First-principles data

compound & space group & system & functional & remark & result \\
\hline
Zr2InGe & P4/mmm & on the lattice of Ti2InGe & PBEsol & - & mean distance to the nearest neighbour 2.790 Å; mean distance from the Zr site to its 12 nearest neighbours 2.879 Å \\
hexagonal Y-Rh-Pd-Ga compound Y$_{3}$RhPd$_{2}$Ga$_{3}$ & P$\bar{6}$2m & in the Sc$_{3}$RhPd$_{2}$Ga$_{3}$ lattice & r2SCAN & - & mean distance to the nearest neighbour 2.671 Å; mean distance from the Y site to its 13 nearest neighbours 2.970 Å \\
titanium tin selenide (TiSn$_{2}$Se$_{6}$) & - & 2D sheet, strained +1% along both in-plane axes & r2SCAN & - & mean distance to the nearest neighbour 2.649 Å; height between the outermost atoms 3.136 Å; shortest distance from Ti to its first shell of neighbours 2.603 Å; longest distance from Ti to its first shell of neighbours 2.623 Å \\
palladosilicide (Pd$_{2}$Si) & - & -3% biaxial (11$\bar{2}$0) strain at constant perpendicular cell length & r2SCAN & - & mean distance to the nearest neighbour 2.416 Å; shortest distance from Pd to its first shell of neighbours 2.361 Å; longest distance from Pd to its first shell of neighbours 2.802 Å \\
hexagonal cesium actinium selenide (CsAcSe$_{2}$) & P6$_{3}$/mmc & in the CsAcTe$_{2}$ lattice & HSE06 & - & mean distance to the nearest neighbour 3.441 Å; mean distance from the Se site to its 3 nearest neighbours 3.244 Å \\
hexagonal Cs$_{4}$K$_{2}$SbP & P$\bar{6}$m2 & +2% [0001] uniaxial strain, lateral dimensions fixed & HSE06 & - & mean distance to the nearest neighbour 3.686 Å; shortest distance from Cs to its first shell of neighbours 3.791 Å; longest distance from Cs to its first shell of neighbours 4.121 Å \\
rhombohedral calcium nickel manganese oxide (Ca$_{3}$NiMnO$_{6}$) & R$\bar{3}$c & -3.6% biaxial (11$\bar{2}$0) strain at constant perpendicular cell length & r2SCAN & not the ground state & mean distance to the nearest neighbour 2.010 Å; shortest distance from Ni to its first shell of neighbours 2.059 Å; longest distance from Ni to its first shell of neighbours 2.082 Å \\
triclinic Ag$_{2}$AuI$_{3}$Br$_{2}$ & P$\bar{1}$ & in the K$_{2}$AuI$_{3}$Br$_{2}$ lattice & r2SCAN & - & mean distance to the nearest neighbour 2.649 Å; mean distance from the Ag site to its 8 nearest neighbours 3.240 Å \\
CaK2I4 & C2/m & on the lattice of CaTl2I4 & PBEsol & - & mean distance to the nearest neighbour 3.198 Å; mean distance from the K site to its 8 nearest neighbours 3.588 Å \\
hexagonal Hf-Ti-Al compound Hf$_{2}$Ti$_{2}$Al$_{3}$ & P6/mmm & +3% [1$\bar{1}$00] uniaxial strain, lateral dimensions fixed & r2SCAN & - & mean distance to the nearest neighbour 2.676 Å; shortest distance from Al to its first shell of neighbours 2.621 Å; longest distance from Al to its first shell of neighbours 3.012 Å \\
tetragonal platinum phosphide (Pt$_{2}$P) & I4/mcm & in the Ni$_{2}$P lattice & r2SCAN & - & mean distance to the nearest neighbour 2.299 Å; mean distance from the Pt site to its 4 nearest neighbours 2.299 Å \\
NaLiRaSnS4 & I-4 & on the lattice of NaLiRaSnSe4 & HSE06 & - & mean distance to the nearest neighbour 2.651 Å; mean distance from the S site to its 3 nearest neighbours 2.667 Å \\
β-Ge$_{3}$N$_{4}$ & - & +2.4% [1$\bar{1}$00]/[11$\bar{2}$0] shear strain & HSE06 & - & mean distance to the nearest neighbour 1.829 Å; shortest distance from Ge to its first shell of neighbours 1.826 Å; longest distance from Ge to its first shell of neighbours 1.845 Å \\
trigonal Hf$_{9}$Cd$_{3}$CN$_{2}$ & P$\bar{3}$m1 & in the Ti$_{9}$Cd$_{3}$CN$_{2}$ lattice & r2SCAN & - & mean distance to the nearest neighbour 2.264 Å; mean distance from the Hf site to its 2 nearest neighbours 2.092 Å \\
Sc2PdGa2 & Amm2 & on the lattice of Sc2NiGa2 & r2SCAN & - & mean distance to the nearest neighbour 2.616 Å; mean distance from the Pd site to its 9 nearest neighbours 2.710 Å \\
orthorhombic nickel palladium germanide (Ni$_{2}$Pd$_{4}$Ge$_{3}$) & Amm2 & +2% biaxial (001) strain at constant perpendicular cell length & r2SCAN & - & mean distance to the nearest neighbour 2.481 Å; shortest distance from Ni to its first shell of neighbours 2.562 Å; longest distance from Ni to its first shell of neighbours 3.234 Å \\
tetragonal Pd-Zn-In compound Pd$_{3}$Zn$_{2}$In & P4/mmm & -3.6% [100] uniaxial strain, lateral dimensions fixed & r2SCAN & - & mean distance to the nearest neighbour 2.642 Å; shortest distance from Pd to its first shell of neighbours 2.607 Å; longest distance from Pd to its first shell of neighbours 3.069 Å \\
rhombohedral S & R-3 & -2.25% biaxial strain in the (11-20) plane, other dimensions held & HSE06+D3 & - & mean distance to the nearest neighbour 2.043 Å; shortest distance from S to its first shell of neighbours 2.043 Å; longest distance from S to its first shell of neighbours 2.044 Å \\
tetragonal V-Al compound V$_{5}$Al$_{4}$ & I4/mmm & +1% biaxial (110) strain at constant perpendicular cell length & r2SCAN & - & mean distance to the nearest neighbour 2.607 Å; shortest distance from V to its first shell of neighbours 2.577 Å; longest distance from V to its first shell of neighbours 2.989 Å \\
rhombohedral NbSb$_{6}$O$_{12}$ & R$\bar{3}$ & in the NbBi$_{6}$O$_{12}$ lattice & r2SCAN & - & mean distance to the nearest neighbour 1.988 Å; mean distance from the Sb site to its 7 nearest neighbours 2.525 Å \\
monoclinic indium gallium selenide (InGa$_{2}$Se$_{3}$) & C2/m & in the InGa$_{2}$Te$_{3}$ lattice & r²SCAN+D3(BJ) & - & mean distance to the nearest neighbour 2.540 Å; mean distance from the Se site to its 3 nearest neighbours 2.606 Å \\
orthorhombic In$_{4}$AlP$_{3}$As$_{2}$ & Imm2 & in the Ga$_{4}$AlP$_{3}$As$_{2}$ lattice & r2SCAN & - & mean distance to the nearest neighbour 2.354 Å; mean distance from the In site to its 4 nearest neighbours 2.442 Å \\
hexagonal Sr-Ca-Pt-Al compound SrCaPt$_{6}$Al$_{4}$ & P6/mmm & in the SrCaPt$_{6}$Ga$_{4}$ lattice & r2SCAN & - & mean distance to the nearest neighbour 2.669 Å; mean distance from the Al site to its 6 nearest neighbours 2.557 Å \\
trigonal LaIrSbO$_{6}$ & P312 & in the LaTaSbO$_{6}$ lattice & r2SCAN & - & mean distance to the nearest neighbour 2.083 Å; mean distance from the Ir site to its 6 nearest neighbours 2.038 Å \\
trigonal Cd$_{5}$SnS$_{5}$Te & P3m1 & in the Pb$_{5}$SnS$_{5}$Te lattice & PBEsol & - & mean distance to the nearest neighbour 2.562 Å; mean distance from the Cd site to its first shell of neighbours 2.978 Å \\
trigonal Ga$_{2}$Al$_{4}$As$_{3}$Bi$_{3}$ & P3m1 & in the Ga$_{2}$Al$_{4}$As$_{3}$Sb$_{3}$ lattice & r2SCAN & - & mean distance to the nearest neighbour 2.523 Å; mean distance from the Bi site to its 4 nearest neighbours 2.651 Å \\
VMo3S7Se & Cm & -3% uniaxial strain along [001], other dimensions held & r²SCAN+D3(BJ) & - & mean distance to the nearest neighbour 2.368 Å; shortest distance from Se to its first shell of neighbours 2.497 Å; longest distance from Se to its first shell of neighbours 2.512 Å \\
tetragonal lanthanum palladium platinum germanide (LaPdPtGe$_{2}$) & I$\bar{4}$m2 & in the CaPdPtGe$_{2}$ lattice & r2SCAN & - & mean distance to the nearest neighbour 2.658 Å; mean distance from the La site to its 16 nearest neighbours 3.307 Å \\
cubic Cd-Pb compound Cd$_{2}$Pb & Fm$\bar{3}$m & in the Mg$_{2}$Pb lattice & r2SCAN & - & mean distance to the nearest neighbour 2.955 Å; mean distance from the Cd site to its 4 nearest neighbours 2.955 Å \\
niobium sulfide (NbS$_{2}$) & - & 2D sheet, uniaxially strained in-plane by +1%, normal to a shortest lattice vector & r2SCAN & - & mean distance to the nearest neighbour 2.479 Å; height between the outermost atoms 3.026 Å; shortest distance from S to its first shell of neighbours 2.479 Å; longest distance from S to its first shell of neighbours 2.484 Å; transverse strain in the plane -0.273 % \\
tetragonal silver copper sulfide (Ag$_{3}$CuS$_{2}$) & I4$_{1}$/a & +1.6% biaxial (001) strain at constant perpendicular cell length & r2SCAN & - & mean distance to the nearest neighbour 2.339 Å; shortest distance from Ag to its first shell of neighbours 2.434 Å; longest distance from Ag to its first shell of neighbours 2.865 Å \\
rhombohedral Zn$_{4}$Hg$_{3}$Se$_{3}$Te$_{4}$ & R3m & +2% biaxial (0001) strain at constant perpendicular cell length & r2SCAN & - & mean distance to the nearest neighbour 2.647 Å; shortest distance from Se to its first shell of neighbours 2.469 Å; longest distance from Se to its first shell of neighbours 2.677 Å \\